RhSn2 [I4/mcm], -1% biaxial strain in the (110) plane | BLYP | D(E) averaged from about 0.2 eV below to about 0.2 eV above EF: 0.394 states/eV per atom